Calculated properties

[r²SCAN+rVV10] NaCdPS₄ in I-4, tetragonal: energy separation between the two highest valence bands = 0.18 eV
[r²SCAN+rVV10] Cs₂CdZnCl₆ in Fm-3m, cubic: energy separation between the two highest valence bands = 0.00 eV
[r²SCAN+rVV10] Bi₃InSe₆ in R3m, rhombohedral: energy separation between the two highest valence bands = 0.32 eV
[DFT (r2SCAN)] Sr₆CdHf(BO₃)₆ in R-3, rhombohedral: energy separation between the two highest valence bands = 0.00 eV
[r²SCAN+rVV10] iodine(I) chloride in P2₁/c, monoclinic: energy separation between the two highest valence bands = 0.00 eV
[r²SCAN+rVV10] AgCu2TaSe4 in P-42m: energy separation between the two highest valence bands = 0.00 eV
[r²SCAN+rVV10] TlAlBr4 in P2/c: energy separation between the two highest valence bands = 0.00 eV
[r²SCAN+rVV10] C₁₀H₄Br₂N₄S₄ in P2₁/c, monoclinic: energy separation between the two highest valence bands = 0.00 eV
[r²SCAN+rVV10] monoclinic thallium gallium selenide: energy separation between the two highest valence bands = 0.49 eV
[r²SCAN+rVV10] CsYSnTe₃ in P2₁/m, monoclinic: energy separation between the two highest valence bands = 0.28 eV
[DFT (r2SCAN)] K₃TaO₄ in I-42m, tetragonal: energy separation between the two highest valence bands = 0.00 eV
[DFT (r2SCAN)] CuAsOSe in P2₁, monoclinic: energy separation between the two highest valence bands = 0.12 eV
[r²SCAN+rVV10] BaPb₂S₃ in Immm, orthorhombic: energy separation between the two highest valence bands = 0.52 eV
[DFT (r2SCAN)] KTa₃O₆(TeO₃)₂ in Pbcm, orthorhombic: energy separation between the two highest valence bands = 0.00 eV
[r²SCAN+rVV10] Rb₂DyYS₄ in P2/m, monoclinic: energy separation between the two highest valence bands = 0.00 eV
[DFT (r2SCAN)] barium cadmium niobate in P-3m1, trigonal: energy separation between the two highest valence bands = 0.00 eV